Simulation summary

When the (110) surface of La8AgCu2 [C2/m] (14.9 Å film) is calculated with PBEsol, the surface energy per unit area is 0.97 J/m².

We ran r²SCAN on Cs2TeCl4Br2 [I4/mmm] and found that its heat of formation is -1.48 eV per atom.

We ran r2SCAN+SOC on a vanadium-on-niobium substitution in Nb4BSi [P4/mcc] (1-in-16 replacement) (remark: doubtful: the cells may differ in a second way, such as a distortion that only some of them made, so their differences needn't come from the stated change) and found that its DOS within ~0.4 eV of E_F is 0.489 states/eV per atom.

We ran HSE06 on the (010) facet of Al4CuPdSc2 [Amm2] (10.3 Å thick film) (remark: doubtful: it includes the strain energy of another functional's geometry) and found that its surface energy per unit area is 1.70 J/m².

When ScSb3Se4Te2 [Pm] is calculated with HSE06+D3, the computed bandgap is 1.03 eV.

We ran r2SCAN+SOC on the point defect Na_Ag (site 1 of 2) in BiAg3Se4 [I-42m] (1-in-12 replacement) (remark: doubtful: it includes the strain energy of another functional's geometry) and found that its substitutional energy is -1.57 eV.

We ran HSE06 on the (100) facet of Tl2MgSiTe4 [I-42m] (8.3 Å thick film) and found that its surface energy per unit area is 0.13 J/m².

When the (0001) surface of Co2Sn3 [P63/mmc] (18.9 Å film) is calculated with HISS (remark: doubtful: it includes the strain energy of another functional's geometry), the surface energy per unit area is 0.98 J/m².